DFT results

With r²SCAN, we obtain for Fe4NiIr in P21/m an Ir quadrupolar coupling constant CQ (absolute value) of 54.4 MHz and a maximum iridium nuclear quadrupole resonance (NQR) frequency of 28.2 MHz.

With r2SCAN+rVV10, we obtain for KUAu2Sb2 in P-3m1 an Au quadrupolar coupling constant CQ (absolute value) of 428 MHz and a maximum gold nuclear quadrupole resonance (NQR) frequency of 214 MHz.

Calculations on RbCu2HgCl6 in P-1 with r2SCAN+U+rVV10 yield a Hg quadrupolar coupling constant CQ (absolute value) of 536 MHz and a maximum mercury nuclear quadrupole resonance (NQR) frequency of 268 MHz.

With r²SCAN, we obtain for Sr3Pd2Au2Si4 in Immm an Au quadrupolar coupling constant CQ (absolute value) of 542 MHz and a maximum gold nuclear quadrupole resonance (NQR) frequency of 273 MHz.

Calculations on CuAuZn6 in P-1 with r²SCAN yield an Au quadrupolar coupling constant CQ (absolute value) of 207 MHz and a maximum gold nuclear quadrupole resonance (NQR) frequency of 104 MHz.

Calculations on MgAu2Zn4 in P42/mnm with r²SCAN yield an Au quadrupolar coupling constant CQ (absolute value) of 354 MHz and a maximum gold nuclear quadrupole resonance (NQR) frequency of 177 MHz.

Calculations on CaAuIn in P-6m2 with r²SCAN yield an Au quadrupolar coupling constant CQ (absolute value) of 470 MHz and a maximum gold nuclear quadrupole resonance (NQR) frequency of 235 MHz.

Calculations on Ba2LaMg in P4mm with r²SCAN yield a Mg quadrupolar coupling constant CQ (absolute value) of 0.344 MHz and a maximum magnesium nuclear quadrupole resonance (NQR) frequency of 0.103 MHz.

With r²SCAN, we obtain for Cu2IrGa in P4/mmm an Ir quadrupolar coupling constant CQ (absolute value) of 359 MHz and a maximum iridium nuclear quadrupole resonance (NQR) frequency of 179 MHz.

With r2SCAN+rVV10, we obtain for Sr3ZnBi in C2/m a Bi quadrupolar coupling constant CQ (absolute value) of 140 MHz and a maximum bismuth nuclear quadrupole resonance (NQR) frequency of 22.8 MHz.

With r2SCAN+rVV10, we obtain for Cs3RbAu2As2 in Pm an Au quadrupolar coupling constant CQ (absolute value) of 708 MHz and a maximum gold nuclear quadrupole resonance (NQR) frequency of 354 MHz.

With r²SCAN, we obtain for Mg2IrAl3 in R-3m an Ir quadrupolar coupling constant CQ (absolute value) of 119 MHz and a maximum iridium nuclear quadrupole resonance (NQR) frequency of 59.3 MHz.

Calculations on K2HgZn2H6 in P-1 with r²SCAN yield a Hg quadrupolar coupling constant CQ (absolute value) of 55.4 MHz and a maximum mercury nuclear quadrupole resonance (NQR) frequency of 28.5 MHz.

Calculations on LaAuOTe in Cmme with r²SCAN yield an Au quadrupolar coupling constant CQ (absolute value) of 370 MHz, a maximum gold nuclear quadrupole resonance (NQR) frequency of 189 MHz, an O quadrupolar asymmetry parameter ηQ of 0.78, an O quadrupolar coupling constant CQ (absolute value) of 0.213 MHz and a maximum oxygen nuclear quadrupole resonance (NQR) frequency of 0.059 MHz.

With r²SCAN, we obtain for KHg2 in Imma a Hg quadrupolar coupling constant CQ (absolute value) of 71.8 MHz and a maximum mercury nuclear quadrupole resonance (NQR) frequency of 36.0 MHz.

Calculations on TaIrPd in Cmcm with r²SCAN yield an Ir quadrupolar coupling constant CQ (absolute value) of 252 MHz and a maximum iridium nuclear quadrupole resonance (NQR) frequency of 145 MHz.

Calculations on Sr2Ag3AuIn4 in P-4m2 with r²SCAN yield an Au quadrupolar coupling constant CQ (absolute value) of 36.7 MHz and a maximum gold nuclear quadrupole resonance (NQR) frequency of 18.4 MHz.

With r2SCAN+rVV10, we obtain for Sr4PdAu in C2/c an Au quadrupolar coupling constant CQ (absolute value) of 79.4 MHz and a maximum gold nuclear quadrupole resonance (NQR) frequency of 39.7 MHz.

With r²SCAN, we obtain for La2Rh3IrSn4 in P-4m2 an Ir quadrupolar coupling constant CQ (absolute value) of 14.1 MHz and a maximum iridium nuclear quadrupole resonance (NQR) frequency of 7.03 MHz.

With r²SCAN, we obtain for Sc8Ni2Ir in C2/m an Ir quadrupolar coupling constant CQ (absolute value) of 277 MHz and a maximum iridium nuclear quadrupole resonance (NQR) frequency of 147 MHz.

Calculations on LaIr2Ge2 in I4/mmm with r²SCAN yield an Ir quadrupolar coupling constant CQ (absolute value) of 132 MHz and a maximum iridium nuclear quadrupole resonance (NQR) frequency of 66.1 MHz.

With r²SCAN, we obtain for LaPd6Au in P4/mmm an Au quadrupolar coupling constant CQ (absolute value) of 42.5 MHz and a maximum gold nuclear quadrupole resonance (NQR) frequency of 21.3 MHz.

With r²SCAN, we obtain for Ba5Cu2Ga in I4/mcm a Ga quadrupolar coupling constant CQ (absolute value) of 1.16 MHz and a maximum gallium nuclear quadrupole resonance (NQR) frequency of 0.578 MHz.

With r²SCAN, we obtain for La2Ir3AuSi4 in P-4m2 an Au quadrupolar coupling constant CQ (absolute value) of 113 MHz and a maximum gold nuclear quadrupole resonance (NQR) frequency of 56.4 MHz.

With r²SCAN, we obtain for La3IrAu in Pnma an Au quadrupolar coupling constant CQ (absolute value) of 273 MHz and a maximum gold nuclear quadrupole resonance (NQR) frequency of 144 MHz.

Calculations on NpIr3B2 in P6/mmm with r²SCAN yield a B quadrupolar coupling constant CQ (absolute value) of 0.115 MHz and a maximum boron nuclear quadrupole resonance (NQR) frequency of 0.058 MHz.

Calculations on CuOsF6 in P-1 with r2SCAN+U yield an Os quadrupolar coupling constant CQ (absolute value) of 440 MHz and a maximum osmium nuclear quadrupole resonance (NQR) frequency of 220 MHz.

With r²SCAN, we obtain for CuAuO2 in C2/m an Au quadrupolar coupling constant CQ (absolute value) of 363 MHz and a maximum gold nuclear quadrupole resonance (NQR) frequency of 185 MHz.

Calculations on SrHgOSe in P63mc with r²SCAN yield a Hg quadrupolar coupling constant CQ (absolute value) of 194 MHz and a maximum mercury nuclear quadrupole resonance (NQR) frequency of 97.2 MHz.

With r²SCAN, we obtain for MgIrIn2 in Cmcm an Ir quadrupolar coupling constant CQ (absolute value) of 149 MHz and a maximum iridium nuclear quadrupole resonance (NQR) frequency of 82.0 MHz.

Calculations on NiIrAsO6 in P-31c with r2SCAN+U yield an Ir quadrupolar coupling constant CQ (absolute value) of 76.2 MHz and a maximum iridium nuclear quadrupole resonance (NQR) frequency of 38.1 MHz.

With r²SCAN, we obtain for La2Y3Ir2 in C2/m an Ir quadrupolar coupling constant CQ (absolute value) of 467 MHz and a maximum iridium nuclear quadrupole resonance (NQR) frequency of 257 MHz.